Within PBEsol on r2SCAN+rVV10 geometries, perovskite BaTiO3 with 6 Ca for Ba and 6 Zr for Ti in 8 formula units (one quasi-random cell, stress-free, space group Cc, pseudocubic axes a ≤ b ≤ c) (remark: not checked against measurements) is found to have a mean Born effective charge of Zr along a of 5.93 e, a mean Born effective charge of Zr along b of 5.93 e, a mean Born effective charge of Zr along c of 5.87 e, a mean Born effective charge of Ti along a of 5.75 e, a mean Born effective charge of Ti along b of 5.75 e and a mean Born effective charge of Ti along c of 5.15 e.
a perovskite superlattice with CaTiO3 and CaZrO3 layered parallel to the (001) plane (alternating 1 and 1 cation layers, zero stress, space group P21, pseudocubic axes with a ≤ b) was studied in PBEsol on r2SCAN+rVV10 geometries (remark: not checked against measurements), where its mean Born effective charge of Zr along a equals 5.78 e, its mean Born effective charge of Zr along b equals 5.94 e, its mean Born effective charge of Zr along c equals 6.43 e, its mean Born effective charge of O along a equals -2.78 e, its mean Born effective charge of O along b equals -2.82 e and its mean Born effective charge of O along c equals -2.87 e.